Computed values

According to vdW-DF-cx, the V_Sc^{×} defect in tetragonal Mg7Sc intermetallic (space group I4/mmm, tetragonal) (supercell of 72 atoms) has a density of states within about 0.4 eV of the Fermi level of 0.563 states/eV per atom.

According to LDA, the (110) surface of LaTeO4F (space group C2/m) (11.8 Å film) has an ionization potential of 8.93 eV.

According to r²SCAN, Ge substituting for Ga in Mn2CoGa (space group F-43m) (1 in 8) has a lattice constant a of 5.899 Å, a mean distance from the doped site to its 8 nearest neighbours of 2.543 Å and a change in volume per atom of 0.336 %.

According to HSE, monoclinic BaBr2H4O2(001) surface (space group C2/c, monoclinic) (thickness t = 7.6 Å) has a surface energy of 0.14 J/m².

At the HSE level, a (010) film of ZrTaC2 (about 9 Å thick) shows a calculated band gap of 0.00 eV.

According to r²SCAN, the Fe_Ir defect in L12 Ir3V (x_Fe = 16.7%) (remark: doubtful) has a density of states within about 0.4 eV of the Fermi level of 0.702 states/eV per atom, a spin polarisation near the Fermi level of -17.88 %, a net spin moment of the cell of 2.321 μB and a largest spin moment on one atom of 3.035 μB.

According to r²SCAN+D3(BJ), a 2D form of monoclinic S2Se3TeZr3 (space group Cm, monoclinic) (2 monolayers) has an ionization potential of 5.40 eV.

At the HSE level, a (100)-oriented surface of tetragonal rubidium strontium antimonide (RbSrSb) (space group P4/nmm, tetragonal) (thickness t = 14.0 Å) shows a mean distance to the nearest neighbour of 3.370 Å, a distance between the film's outermost nuclei of 11.43 Å and a shortest distance between two atoms of 3.175 Å.

According to MACE-MPA-0 (machine-learned potential), Hf5CN4 (space group C2/m) has a lowest optical phonon at the zone centre (negative if imaginary) of 95.87 cm⁻¹.

According to r²SCAN+D3(BJ), the V_S^{×} defect (site 6 of 7) in monoclinic NbS7SeW3 (space group Cm, monoclinic) (supercell of 24 atoms) has a density of states within about 0.4 eV of the Fermi level of 0.163 states/eV per atom.

According to GGA-PBEsol, cubic MgYAuCu intermetallic (space group F-43m, cubic) (remark: without LO-TO splitting) has a top optical phonon of 226 cm⁻¹.

According to r²SCAN+D3(BJ), a 2D form of monoclinic magnesium metagermanate (MgGeO3) (space group P21/m, monoclinic) (thickness 1 layer) has an ionization potential of 8.37 eV.

According to SCAN+rVV10, a neutral H vacancy (6-fold site) in Rb5H3Cl2 (space group C2/m) (30-atom cell, from the pure elements) (remark: doubtful: it includes the strain energy of another functional's geometry) has a defect formation energy of 0.96 eV.

According to r²SCAN, the Na_Ge defect in A15 GeV3 (1 of 8 replaced) has a substitution energy of 6.05 eV.

At the rev-vdW-DF2 level, Sn substituting for As in filled skutterudite LaRu4As12 (space group Im-3) (1 in 24) (remark: doubtful: it includes the strain energy of another functional's geometry) shows a substitution energy of 1.08 eV.

At the GGA-PBEsol level, triclinic Ir4Pt4CuNi5 intermetallic (space group P-1, triclinic) shows a volume of 13.0 Å³ per atom.

According to HSE, the V_O^{×} defect (site 8 of 9) in monoclinic titanium niobium oxide (TiNbO4) (space group Cm, monoclinic) (36-atom cell, chemical potentials of the pure elements) (remark: doubtful: it includes the strain energy of another functional's geometry) has a defect formation energy of 5.46 eV.

At the HSEsol level, Sc2BiO (space group P4/nmm) shows a calculated band gap of 0.00 eV.

According to r²SCAN, the In_Zn defect in rhombohedral Ca2Mg3Zn intermetallic (space group R-3m, rhombohedral) (1 of 4 replaced) has a lattice constant a of 6.069 Å, a lattice constant c of 14.80 Å, a mean distance from the doped site to its 6 nearest neighbours of 3.095 Å and a change in volume per atom of 1.309 %.

At the LDA level, the Pb_Sc defect (3-fold site) in rhombohedral Ge3S3Sc2Te3 (space group R3m, rhombohedral) (1 of 6 replaced) (remark: doubtful: it includes the strain energy of another functional's geometry) shows a substitution energy of 2.90 eV.

At the SCAN+rVV10 level, orthorhombic YZr2Ga intermetallic (space group Cmcm, orthorhombic) shows a density of states within about 0.2 eV of the Fermi level of 1.084 states/eV per atom.

At the HSE level, the (100) surface of TaNb4Ge3 (space group I4/mcm) (10.1 Å film) shows a work function of 4.29 eV.

At the r²SCAN level, HfLiAu3Hg (space group Cm) shows a density of states within about 0.4 eV of the Fermi level of 0.349 states/eV per atom, a shear modulus (Hill average) of 24.47 GPa, a Young's modulus (Hill average) of 66.96 GPa, a highest zone-centre vibration of the computed cell of 381.3 cm⁻¹, a Poisson's ratio (Hill average) of 0.368 and a longitudinal speed of sound in a polycrystal of 2.823 km/s.

According to r²SCAN, the (100) surface of Rh4Zn3Sb (space group I4/mmm) (4.3 Å film) has a work function of 4.70 eV.